First-principles data

diamond cubic Si (Fd-3m), S on Si's site next to a vacancy of Si, net spin 0 μB at charge 0 and 1 μB at charge -1 | DD-r2SCAN (remark: the spin is unsure; a lower electronic state was found; other motions may carry the capture; the carrier changes its orbital on the way; such barriers missed their lab check, and real ones can be far lower) | activation barrier for capture of a hole at charge -1, Marcus model 0.80 eV
monoclinic HfO2 (P21/c), Be on Hf's site, net spin 0 μB at charge 0 and 1 μB at charge -1, in a metastable form at charge 0 | HSE (remark: it has rearranged away from the named sites; the same atoms are lower as another defect; one charge is never the lowest (negative U); the host also self-traps holes; from an extrapolated curve; such barriers missed their lab check, and real ones can be far lower) | activation barrier for capture of a hole at charge -1, Marcus model 0.38 eV
α-quartz silicon(IV) oxide, complex of an oxygen vacancy and sulfur at the oxygen position, net spin 1 μB at charge -1 and 0 μB at charge -2, in a metastable form at charge -2 | r²SCAN (remark: the same atoms are lower as another defect; one charge would lose its carrier to a band; from an extrapolated curve; such barriers missed their lab check, and real ones can be far lower) | Marcus barrier for electron capture in charge state -1 0.63 eV
corundum (aluminum(III) oxide), rhodium at an interstitial site, net spin 2 μB at charge +1 and 1 μB at charge 0 | DD-r2SCAN (remark: such barriers missed their lab check, and real ones can be far lower) | Marcus barrier for electron capture in charge state +1 0.10 eV | activation barrier for capture of a hole at charge 0, Marcus model 2.49 eV
wurtzite gallium mononitride (P6<sub>3</sub>mc), complex of a gallium vacancy and boron at the gallium position, net spin 3 μB at charge 0 and 2 μB at charge -1, in a metastable form at charge -1 | DD-r2SCAN (remark: the spin is unsure; the carrier moves to other atoms on the way, and a lower barrier may exist; the carrier changes its orbital on the way; such barriers missed their lab check, and real ones can be far lower) | activation barrier for capture of a hole at charge -1, Marcus model 0.62 eV
4H-carborundum, carbon vacancy, on the quasi-cubic site of C, net spin 0 μB at charge +2 and 1 μB at charge +1 | r²SCAN (remark: such barriers missed their lab check, and real ones can be far lower) | Marcus barrier for electron capture in charge state +2 0.33 eV | classical barrier for hole capture at charge state +1 (configuration-coordinate diagram) 0.20 eV | activation barrier for capture of a hole at charge +1, Marcus model 0.21 eV
beta-Si3N4 (P63/m), Os on Si's site, net spin 0 μB at charge 0 and 1 μB at charge -1 | HSE (remark: such barriers missed their lab check, and real ones can be far lower) | Marcus barrier for electron capture in charge state 0 0.71 eV | classical barrier for hole capture at charge state -1 (configuration-coordinate diagram) 2.33 eV | activation barrier for capture of a hole at charge -1, Marcus model 2.09 eV